Computed values

HSE06 on r²SCAN geometries predicts that an O atom (bonded to 2 In and 1 Zn; 3.91 Å from the defect) at interstitial H (charge +1; as a hydroxyl; nearest metals Zn at 2.4 Å, In at 2.6 Å, In at 2.7 Å, Zn at 2.9 Å and Zn at 3.0 Å) in amorphous oxide with a metal composition of In:Ga:Zn = 1:1:2 (remark: such values missed their lab check; a learned potential made the glass) has a ¹⁷O quadrupolar coupling constant C_Q of 3.67 MHz.
r2SCAN gives an O atom (bonded to 3 Ga; 2.90 Å from the defect) at an O vacancy (charge 0; the missing O was bonded to 3 Ga; nearest metals Ga at 1.6 Å, Ga at 1.7 Å, Ga at 2.3 Å, Ga at 2.9 Å and Ga at 3.1 Å) in amorphous In-Ga-O with In:Ga = 1:2 (remark: such values missed their lab check; a learned potential made the glass) a ¹⁷O quadrupolar coupling constant C_Q of 5.53 MHz and an asymmetry parameter of the nuclear quadrupole interaction of 0.66.
HSE06 on r²SCAN geometries predicts that an O atom (bonded to 1 Ga and 3 Zn; 3.34 Å from the defect) at an O vacancy holding one H (charge -1; as H on metal; the missing O was bonded to 3 Ga; nearest metals Ga at 1.5 Å, Ga at 1.9 Å, Ga at 2.0 Å, Zn at 2.5 Å and Zn at 3.4 Å) in amorphous Ga-Zn oxide (Ga:Zn = 1:2) (remark: such values missed their lab check; a learned potential made the glass; it may ionize in a larger cell; metals trap two of the electrons, and in HSE06 such forms are almost never as stable as charge +1) has a ¹⁷O quadrupolar coupling constant C_Q of 3.12 MHz.
r²SCAN with semicore states gives an O atom (bonded to 3 Ga at 1.88 to 1.92 Å) in amorphous In-Ga oxide (In:Ga = 1:5) (defect-free, quenched sample 4) (remark: such values missed their lab check; a learned potential made the glass) a ¹⁷O quadrupolar coupling constant C_Q of 5.46 MHz.
r2SCAN gives an O atom (bonded to 3 In and 1 Ga; 3.22 Å from the defect) at interstitial H (charge -1; as a hydroxyl; nearest metals Ga at 2.3 Å, In at 2.4 Å, Ga at 2.6 Å, In at 2.6 Å and In at 3.4 Å) in amorphous In-Ga oxide (In:Ga = 3:1) (remark: such values missed their lab check; a learned potential made the glass; it may ionize in a larger cell; metals trap two of the electrons, and in HSE06 such forms are almost never as stable as charge +1; the sign means little, as η is near 1) a ¹⁷O quadrupolar coupling constant C_Q of -1.88 MHz and an asymmetry parameter of the nuclear quadrupole interaction of 0.95.
HSE06 on r²SCAN geometries predicts that an O atom (bonded to 4 In; 2.97 Å from the defect) at interstitial H (charge -1; as a hydroxyl; nearest metals Zn at 2.5 Å, In at 2.6 Å, In at 2.6 Å, Ga at 2.6 Å and In at 2.9 Å) in amorphous oxide with a metal composition of In:Ga:Zn = 3:1:1 (remark: such values missed their lab check; a learned potential made the glass; metals trap two of the electrons, and in HSE06 such forms are almost never as stable as charge +1; includes a lasting rearrangement of the glass) has a ¹⁷O quadrupolar coupling constant C_Q of 2.53 MHz.
HSE06 on r²SCAN geometries gives an O atom (bonded to 2 In and 1 Ga; 3.56 Å from the defect) at interstitial H (charge -1; as a hydroxyl; nearest metals In at 2.6 Å, In at 2.6 Å, Ga at 2.7 Å, In at 2.7 Å and Ga at 3.0 Å) in amorphous oxide with a metal composition of In:Ga:Zn = 3:2:1 (remark: such values missed their lab check; a learned potential made the glass; it may ionize in a larger cell; metals trap two of the electrons, and in HSE06 such forms are almost never as stable as charge +1) a ¹⁷O quadrupolar coupling constant C_Q of 4.80 MHz.
LAK on r²SCAN geometries gives an O atom (bonded to 1 In and 3 Zn; 2.98 Å from the defect) at an O vacancy holding two H (charge 0; as two H on metals; the missing O was bonded to 2 In and 2 Zn; nearest metals Zn at 1.9 Å, In at 2.4 Å, Zn at 2.6 Å, In at 2.8 Å and Zn at 3.0 Å) in amorphous In-Zn-O with In:Zn = 1:2 (remark: such values missed their lab check; a learned potential made the glass) a ¹⁷O quadrupolar coupling constant C_Q of -3.23 MHz.
HSE06 on r²SCAN geometries gives an O atom (bonded to 2 Ga; to 2 Ga and 1 Zn without the defect; 1.48 Å from the defect) at interstitial H (charge -1; as a hydroxyl; nearest metals Zn at 2.5 Å, Ga at 2.5 Å, Ga at 2.6 Å, Ga at 2.6 Å and Ga at 2.8 Å) in amorphous Ga-Zn-O with Ga:Zn = 5:1 (remark: such values missed their lab check; a learned potential made the glass; metals trap two of the electrons) a ¹⁷O quadrupolar coupling constant C_Q of -5.47 MHz.
r2SCAN predicts that an O atom (bonded to 2 In and 1 Zn; 3.39 Å from the defect) at an O vacancy (charge 0; the missing O was bonded to 2 In, 1 Ga and 1 Zn; nearest metals In at 1.4 Å, Ga at 1.7 Å, In at 2.5 Å, Zn at 2.6 Å and In at 3.5 Å) in amorphous oxide with a metal composition of In:Ga:Zn = 10:1:1 (remark: such values missed their lab check; a learned potential made the glass) has a ¹⁷O quadrupolar coupling constant C_Q of -5.54 MHz and an asymmetry parameter of the nuclear quadrupole interaction of 0.47.
r2SCAN gives an O atom (bonded to 4 Zn; 3.56 Å from the defect) at an O vacancy (charge 0; the missing O was bonded to 2 In and 2 Zn; nearest metals In at 1.5 Å, Zn at 2.0 Å, In at 2.5 Å, Zn at 2.5 Å and Zn at 3.3 Å) in amorphous In-Zn-O with In:Zn = 1:5 (remark: such values missed their lab check; a learned potential made the glass; includes a lasting rearrangement of the glass) a ¹⁷O quadrupolar coupling constant C_Q of 3.24 MHz and an asymmetry parameter of the nuclear quadrupole interaction of 0.59.
LAK on r²SCAN geometries gives an O atom (bonded to 2 In and 1 Zn; to 3 In and 1 Zn without the defect; 3.24 Å from the defect) at an O vacancy (charge 0; the missing O was bonded to 3 In; nearest metals In at 1.5 Å, In at 2.2 Å, In at 2.6 Å, In at 3.5 Å and Zn at 3.5 Å) in amorphous oxide with a metal composition of In:Ga:Zn = 5:1:6 (remark: such values missed their lab check; a learned potential made the glass; includes a lasting rearrangement of the glass) a ¹⁷O quadrupolar coupling constant C_Q of 1.81 MHz.